Simulation summary

## amorphous In-Zn oxide (In:Zn = 2:1), In atom (bonded to 6 O; 3.38 Å from the defect) at interstitial H (charge +1; as a hydroxyl; nearest metals In at 2.4 Å, In at 2.7 Å, In at 2.8 Å, In at 2.9 Å and In at 3.3 Å)
HSE06 on r2SCAN geometries results
remark: such values missed their lab check, which had only other elements; a learned potential made the glass
QCC C_Q for In-115: 339 MHz

## C49 TiSi2 (Cmcm)
hybrid DFT (HSE06) results
remark: not checked against measurements
ballistic-limit conductance per cross-sectional area, current crossing the (001) plane: 0.366 ×10¹⁵ S/m²
ballistic-limit conductance per cross-sectional area, current crossing the (100) plane: 0.349 ×10¹⁵ S/m²
ballistic-limit conductance per cross-sectional area, current crossing the (010) plane: 0.207 ×10¹⁵ S/m²
ballistic-limit conductance per cross-sectional area, current crossing the (110) plane: 0.343 ×10¹⁵ S/m²
ballistic-limit conductance per cross-sectional area, current crossing the (101) plane: 0.370 ×10¹⁵ S/m²
ballistic-limit conductance per cross-sectional area, current crossing the (011) plane: 0.359 ×10¹⁵ S/m²

## H-terminated Si0.5Ge0.5(100)-(2×1) surface with one H per dimer atom, etch step (*Ge)2(*SiH)GeH + F2(g) → (*Ge)(*SiH)GeHF + *GeF (F2 breaking the Ge-Ge back bond), 1.22 nm^2 surface supercell
HSE06-D3(BJ)//r2SCAN+rVV10 results
remark: not checked against measurements; one random arrangement of the alloy
product energy with respect to the separated reactants: -5.31 eV

## gas-phase reaction HCl + SiF(OSiH3)3 → HF + SiCl(OSiH3)3, second reactant: a molecular model of a fluoride; surface modeled: silica
r2SCAN-D4//ωB97X-D3(BJ) results
remark: not checked against measurements
ΔH_rxn at 298 K: 54.3 kJ/mol

## amorphous HfO2 with 6.7 F per nm², reaction Hf(py)* + 4 F* → Hf vacancy + HfF4(py)(g) (py = pyridine) at a top Hf atom (originally bonded to 5 F and 1 O), 1.19 nm² cell
rev-vdW-DF2//r2SCAN+rVV10 results
remark: not checked against measurements; a state may be metastable; one patch of a glass that a learned potential made; the surface is metastable, as it has a lower form
ΔE_des of the etch product: 3.42 eV

## the reaction AlH(Me-amd)* → AlH* + Me-amd* on Al/Rh-terminated RhAl(110), Me-amd: N,N'-dimethylacetamidinate
r2SCAN+rVV10//rev-vdW-DF2 results
remark: this method puts whole depositions too far uphill
surface reaction energy ΔE, each adsorbate in its own cell: 1.08 eV

## silicon-doped R3m InGaZnO4 with a dopant concentration of 1.4×10²¹ cm⁻³ (11.1% of the indium sites), Ga and Zn on separate crystal planes, periodically arranged neutral dopants, cell fixed to the undoped r2SCAN one, spin-orbit interaction omitted
LAK on r2SCAN geometries results
remark: the same calculation in HSE06 missed its lab check
E_F − E_VBM: 3.147 eV
doping-induced increase in optical bandgap: 1.180 eV
optical effective mass of electrons m*_opt: 0.475 m0
Drude plasma frequency: 1.99 eV

## anatase TiO2 with 1 Be for Ti and 1 W for Ti in 8 formula units, lowest arrangement found, stress-free, space group P1
r2SCAN+rVV10 results
remark: not checked against measurements
Δr_max(O) from the ideal site: 0.23 angstrom

## Co_i in amorphous SiO2, charge state +3, E_F at midgap, averaged over the lowest-energy site of each cell
DD-PBE0 on r2SCAN geometries results
remark: not checked against measurements; a learned potential made the glass; charge or spin leaves the guest in some cells; this method may prefer other sites
formation energy with μ_Co set to the energy of an isolated Co atom: 3.43 eV

## H loss from cyclic CH(SiH)CHCHCHCH* to cyclic CH(Si)CHCHCHCH* and adsorbed H on Si-terminated TaSi2(10-12)
RPBE//rev-vdW-DF2 results
remark: not checked against measurements
surface reaction energy ΔE, each adsorbate in its own cell: -0.21 eV

## Mg at the Σ17 (410)[001] symmetric tilt grain boundary in fcc Cu, 1.26 solute atoms per nm²
DFT (r2SCAN) results
remark: this method missed its lab check
ΔE_seg of the lowest-energy segregation site vs. the most stable bulk Cu site (negative = favourable): -0.99 eV

## the gas-phase reaction TiCl3(NHiPr) → TiCl3 + NHiPr
a collision-limit estimate on r2SCAN-D4//PBE0-D3(BJ) results
remark: not checked against measurements
log10 of the upper-bound first-order rate constant (s⁻¹) in the high-pressure limit at 200 °C: -16.9
log10 of the upper-bound first-order rate constant (s⁻¹) in the high-pressure limit at 300 °C: -10.5
log10 of the upper-bound first-order rate constant (s⁻¹) in the high-pressure limit at 400 °C: -6.0

## Cu3Al (Pmmn), interstitial Cu, with the a axis shorter than b
r2SCAN + transition-state theory with r2SCAN vibrations results
remark: this method missed its lab check on diffusion in compounds
log10 D_d ∥ c (defect diffusivity in cm²/s, T = 300 °C): -3.4

## ZB GaN containing 12.5% calcium and 12.5% titanium (cation basis), stress-free, Ga36Ca6Ti6N48 SQS supercell, one configuration
HSE06 on r2SCAN+rVV10 geometries results
remark: this method missed its lab check
calculated band-gap energy (counting any defect levels): 2.77 eV

## a single Cu adatom at an A step (with a square microfacet) of Rh(111)
transition-state theory on RPBE with PBEsol's prefactor results
remark: the same calculation in r2SCAN+rVV10 missed its lab check on barriers; only a scale, as the barrier is under 3 kT
terrace hopping rate per path at 250 °C: 2.3e+11 s⁻¹
terrace hopping rate per path at 400 °C: 3.7e+11 s⁻¹

## bare RuAl(110), surface Ru atom (bonded to 6 Al and 4 Ru, and to Sn of the adsorbate; level with the adsorbate-free surface's top heavy atom) beside reacted SnCl4 (split into Cl2Sn (on Ru) and 2 × Cl (on Al and Ru)), coverage 1.00 per nm²
r2SCAN ΔSCF on r2SCAN+rVV10 geometries results
remark: its lab check passed, but had no case like this; other products may be lower
binding energy offset of the ruthenium 3d5/2 photoemission peak from the substrate's own peak: 0.15 eV
Ru 3d5/2 initial-state shift vs. the substrate line: 0.13 eV
relaxation contribution to the Ru 3d5/2 chemical shift with respect to the substrate peak: 0.02 eV